First-principles data

Q: What does HSE06-D3(BJ)//r2SCAN+rVV10 give for the reaction Y* + 3 F* + Ga(NMe2)3(g) → Y vacancy + YF2(NMe2)(g) + GaF(NMe2)2(g) at a top Y atom (originally bonded to 3 O and 3 F) on Y2O3(111) (bixbyite, Ia-3, fluorinated surface, 3.1 F/nm²) (1.94 nm² surface cell) (remark: r2SCAN+rVV10 missed its lab check on which materials etch)?
A: The energy change of the overall reaction per etched atom is 9.18 eV.

Q: What does LAK on r2SCAN geometries give for a Ga atom (bonded to 4 O; 3.96 Å from the defect) at two interstitial H from a split H2 (charge 0; as one H on metal and a hydroxyl; the metals nearest to either H are In at 1.8 Å, Ga at 2.3 Å, In at 2.7 Å, In at 2.7 Å and In at 2.8 Å) in In-Ga-O in the amorphous phase (In:Ga at. ratio 1:1) (remark: such values missed their lab check; a learned potential made the glass)?
A: The ⁷¹Ga quadrupolar coupling constant C_Q is 13.5 MHz.

Task: estimate the binary-encounter-Bethe (BEB) theory on G0W0 levels//ωB97X-D3(BJ) result for gaseous Ru(C6H6)(C4H6) (name: (benzene)(butadiene)ruthenium) (remark: not checked against measurements).
Answer: peak total electron-impact ionisation cross-section 33.7 Å² and electron energy at the ionization cross section maximum 70 eV

Q: What does r2SCAN give for an O atom (bonded to 2 Ga and 1 Zn; 2.81 Å from the defect) at interstitial H (charge -1; as a hydroxyl; nearest metals Zn at 2.3 Å, Zn at 2.4 Å, In at 2.6 Å, Ga at 2.6 Å and Ga at 2.7 Å) in a-In–Ga–Zn–O with cation ratio In:Ga:Zn = 2:3:1 (remark: such values missed their lab check; a learned potential made the glass; metals trap two of the electrons, and in HSE06 such forms are almost never as stable as charge +1; includes a lasting rearrangement of the glass)?
A: The C_Q(¹⁷O) is 4.46 MHz and the quadrupolar asymmetry parameter ηQ is 0.69.

Task: estimate the PBEsol ΔSCF on r2SCAN+rVV10 geometries result for a surface Hf atom (bonded to 6 O, and to N of the adsorbate; 1.8 Å below the adsorbate-free surface's top heavy atom) beside intact adsorbed SiH3(NEt2) on hydroxylated m-HfO2(-111) slab with 2.3 singly coordinated and 2.3 bridge-bonded OH groups per nm² of surface (adsorbate coverage of 0.76 per nm²) (remark: its lab check passed, but had no case like this; less sure for a transition metal in a compound).
Answer: ΔBE(Hf 4f7/2) vs. the substrate peak 0.09 eV

Q: What does r2SCAN+rVV10 give for hydroxylated monoclinic ZrO2(001), with 7.5 bridging OH per nm², after replacing 5.6 OH per nm² by Br (1.07 nm² cell) (remark: from a provisional projection)?
A: The arithmetic mean of the Br-Zr ICOHP over added Br atoms bonded to 2 Zr is -2.83 eV and the ICOBI-derived mean bond order of Br–Zr bonds formed by added Br having 2 Zr in the first coordination shell is 0.50.

Q: What does PBEsol ΔSCF on r2SCAN+rVV10 geometries give for an N atom (in C8H24N4Ta; bonded to 2 C and Ta, and to Ru of the surface; N-C 1.46 Å, N-Ta 2.32 Å, N-surface Ru 2.15 Å) of reacted Ta(NMe2)5 (split into C8H24N4Ta (on Ru) and C2H6N (on Ru)) on pristine Ru(0001) (adsorbate coverage of 0.99 per nm²) (remark: not checked against measurements; other products may be lower)?
A: The core-level N 1s binding-energy shift (relative to N bonded to 2 C and Ta in gaseous Ta(NMe2)5, a mean over 5 such atoms, after adding the adsorbate-free surface's work function) is 0.80 eV.

Task: estimate the RPBE//rev-vdW-DF2 result for SiH3CH3 on the Si-terminated (110) surface of Mo5Si3 (remark: the same calculation in rev-vdW-DF2 missed its lab check; some starts fell apart, so it may be short-lived).
Answer: ΔE_ads (negative for stable adsorption) -0.49 eV and formation energy relative to CH4(g), SiH4(g) and H2(g) -0.17 eV